Calculations on Cl replacing N (ClN) (site 3 of 3) in Ti4Nb2CN5 [C2/m] (1 in 15) with HSE yield a substitutional energy of 3.8 eV. Calculations on I substituting for S (site 2 of 3) in Pb8S7Se [Cmmm] (1 in 14) with HSE (remark: doubtful) yield a substitutional energy of 1.0 eV. With GGA-PBEsol, we obtain for Fe replacing Ru (FeRu) (site 1 of 2) in TiTaRu2 [Cmmm] (1 in 12) a substitutional energy of 0.4 eV. Calculations on Mg replacing Ca (MgCa) in Ca2Bi2Se5 [P-3m1] (1 in 8) with r2SCAN+D3(BJ) yield a substitutional energy of 1.9 eV. With GGA-PBEsol, we obtain for Ga replacing Al (GaAl) in Sc2Al [P6_3/mmc] (1 in 12) a substitutional energy of -0.5 eV. Calculations on Se replacing N (SeN) in Hf5BN4 [I4/m] (1 in 12) with optB88-vdW (remark: doubtful: it includes the strain energy of another functional's geometry) yield a substitutional energy of 4.5 eV. With WC, we obtain for F substituting for O (3-fold site) in Na2BiSbO4 [C2] (1 in 16) (remark: doubtful: it includes the strain energy of another functional's geometry) a substitutional energy of -0.9 eV. With GGA-PBEsol, we obtain for Nb substituting for Zr in YZrN2 [R-3m] (1 in 7) a substitutional energy of 1.5 eV. With HSE, we obtain for P replacing Te (PTe) in Hf6FeTe2 [P31m] (1 in 6) (remark: doubtful: it includes the strain energy of another functional's geometry) a substitutional energy of -1.4 eV. With DFT-LDA, we obtain for Ge replacing Sb (GeSb) in Y4As3Sb [Cmmm] (1 in 4) (remark: doubtful: it includes the strain energy of another functional's geometry) a substitutional energy of 1.0 eV. Calculations on Be replacing Al (BeAl) (next to 3 C) in Al8C3N4 [R-3m] (1 in 24) with r2SCAN+SOC (remark: doubtful: it includes the strain energy of another functional's geometry) yield a substitutional energy of 1.1 eV. With PET-OMat-S (machine-learned potential), we obtain for Ga replacing Al (GaAl) in MnAlSi [P4/nmm] (1 in 8) a substitutional energy of 0.3 eV. With DFT-LDA, we obtain for K replacing La (KLa) in LaCu4In [F-43m] (1 in 4) (remark: doubtful: it includes the strain energy of another functional's geometry) a substitutional energy of 2.3 eV. With HSE, we obtain for Zn replacing Ga (ZnGa) in Sr2RuGa6 [P-3] (1 in 18) a substitutional energy of 0.4 eV. With r²SCAN, we obtain for W replacing Ti (W_{Ti}) (site 4 of 5) in Ti5VC2N4 [Cm] (1 in 15) a substitutional energy of 3.8 eV. With GGA-PBEsol, we obtain for Si replacing As (SiAs) in MgPt5As [P4/mmm] (1 in 4) a substitutional energy of -1.2 eV. With HSE, we obtain for Br replacing Se (BrSe) in BaYAgS2Se [Cmcm] (1 in 6) (remark: doubtful: it includes the strain energy of another functional's geometry) a substitutional energy of 1.4 eV. With r²SCAN, we obtain for O replacing F (OF) in Cs2RbGaF6 [Fm-3m] (1 in 18) a substitutional energy of 4.3 eV. With vdW-DF3-opt2, we obtain for Ti substituting for Hf in HfZrV4 [F-43m] (1 in 4) a substitutional energy of 0.2 eV. With r²SCAN, we obtain for O replacing C (OC) (site 2 of 8) in Hf3Ta4NbC8 [Cm] (1 in 24) a substitutional energy of -3.5 eV. With HSE, we obtain for F replacing O (F_{O}) (2-fold site) in α-sodium metavanadate (1 in 24) a substitutional energy of 0.2 eV. Calculations on W replacing Bi (WBi) (3-fold site) in laitakarite (Bi4Se3) (1 in 16) with DFT-LDA (remark: doubtful: it includes the strain energy of another functional's geometry) yield a substitutional energy of 4.3 eV. With r²SCAN, we obtain for Si replacing vanadium (Si_{V}) in A15 V3Pd [Pm-3n] (1 in 24) a substitutional energy of -0.9 eV. With GGA-PBEsol, we obtain for Sb substituting for S (site 2 of 2) in CdHgS2 [Pmc21] (1 in 16) a substitutional energy of 2.1 eV. Calculations on Rh replacing Pt (RhPt) in Sr3ZnPtO6 [R-3c] (1 in 4) with DFT-LDA (remark: doubtful: it includes the strain energy of another functional's geometry) yield a substitutional energy of -0.2 eV. With GGA-PBEsol, we obtain for Mo substituting for As in BaPtAs2O8 [P-3] (1 in 6) a substitutional energy of -1.9 eV. With r²SCAN, we obtain for Ti replacing Hf (TiHf) in HfMoFe4 [F-43m] (1 in 4) (remark: doubtful) a substitutional energy of 0.2 eV. With rMS-RPBEl, we obtain for Ga replacing Pd (GaPd) in TiPd2 [I4/mmm] (1 in 18) (remark: doubtful: it includes the strain energy of another functional's geometry) a substitutional energy of -0.8 eV. Calculations on Pb replacing Sn (PbSn) in PtCuZn3Sn2 [P6_3/mmc] (1 in 12) with PET-OMat-S (machine-learned potential) yield a substitutional energy of 0.6 eV. With r²SCAN, we obtain for Nb replacing Ta (NbTa) (next to 10 Co and 2 Rh) in Ta3RhCo8 [P2/m] (1 in 6) a substitutional energy of 0.3 eV. Calculations on Se substituting for Sb in GaAl5As5Sb [P3m1] (1 in 4) with DFT-LDA (remark: doubtful: it includes the strain energy of another functional's geometry) yield a substitutional energy of -0.8 eV. Calculations on N substituting for O (next to 1 Ti) in K2Ti2O5 [C2/m] (1 in 20) with HSE yield a substitutional energy of 5.6 eV.